Simulation summary

Within r2SCAN+rVV10, a C atom (bonded to H and 2 O, and to W of the surface) of intact adsorbed HCOOH on bare W(110) (coverage 0.88 per nm²) is found to have an interatomic distance between bonded C and H atoms of 1.09 Å, a d$_{min}$(C–O) of 1.44 Å, a largest bonded C–O distance of 1.46 Å, a d(C–W_surf) of 2.19 Å and a vertical position with respect to the top non-H surface atom prior to adsorption of 1.9 Å.